Simulation summary

[transition-state theory on HSE06-D3(BJ)//r²SCAN+rVV10] amorphous SiO2 with 4.1 OH/nm², reaction Ru(tmm)(CO)3 → Ru(tmm)(CO)2* + CO (Ru(tmm)(CO)3 = tricarbonyl(trimethylenemethane)ruthenium) at a full inhibitor layer of acetic acid (bound by AcOH + OH* → C2H3O2* + H2O; 3.4 per nm²), less one molecule per cell,, 1.45 nm² surface unit cell, gas-phase pressure of 10 Pa (remark: not checked against measurements; one patch of a glass that a learned potential made; the slab has a lower form; with estimated vibrations): base-10 logarithm of the per-site net rate in s⁻¹ at 150 °C, assuming no competing reactions = -16.1, base-10 logarithm of the per-site net rate in s⁻¹ at 250 °C, assuming no competing reactions = -13.3, base-10 logarithm of the per-site net rate in s⁻¹ at 350 °C, assuming no competing reactions = -11.4